Computed values

We ran r²SCAN on a freestanding 0.59-nm-thick (001)-oriented thin film of tetragonal NbAs (niobium monoarsenide) (I41md) (asymmetric slab of 4 atomic layers, ordered O adlayer (8.3 atoms/nm²) on the Nb-terminated top surface) and found that its density of states at the Fermi level (per atom of the conductor) is 0.343 states/(eV atom).

We ran RPBE on rescaled r2SCAN geometries on a free-standing 1.48 nm thick (100) film of TiN (Fm-3m) (7 atomic layers) and found that its density of states at the Fermi level is 0.467 states/(eV atom).

We ran r2SCAN on PBEsol geometries on randomly distributed Ni_Si substitutional defects in orthorhombic NiSi (nickel monosilicide) (Pnma) (12% of Si sites, equivalent to 6.2 per 100 total lattice sites) (remark: many defects may have changed form on relaxing; a cell changed shape, which a film might not allow; not fully relaxed) and found that its density of states at the Fermi level is 0.36 states/(eV atom).

We ran PBEsol on rescaled r2SCAN geometries on a free-standing 0.4 nm thick (110) film of Rh (Fm-3m) (3 atomic layers) (remark: functionals differ widely on its moments) and found that its density of states at the Fermi level is 2.27 states/(eV atom).

We ran r²SCAN on a free-standing 0.81 nm thick (110) film of NiAl (Pm-3m) (4 atomic layers) and found that its density of states at the Fermi level is 0.498 states/(eV atom).

When oxygen atoms inserted at random interstitial positions in cubic Mo (molybdenum) (Im-3m) (12.0 for every 100 atomic sites of the perfect crystal) is calculated with r2SCAN on PBEsol geometries, the density of states at the Fermi level is 0.61 states/(eV atom).

When a freestanding NW (wire axis ∥ [10-10], D = 0.83 nm) of hexagonal WC (tungsten monocarbide) (P-6m2) (W13C13 per period, 26 atoms in total) is calculated with r²SCAN (remark: magnetic here, unlike the bulk, perhaps spuriously; another spin state competes), the density of states at the Fermi level is 0.305 states/(eV atom).

We ran PBEsol on rescaled r2SCAN geometries on a free-standing 1.73 nm thick (0001) film of Os (P63/mmc) (8 atomic layers) and found that its density of states at the Fermi level is 0.785 states/(eV atom).